Computed values

AlYN2 [No. 123] / PBEsol (remark: without LO-TO splitting) / highest optical phonon frequency at Γ: 609 cm-1
HfSnO4 [No. 65] / LDA / volume per atom: 11.9 Å^3/atom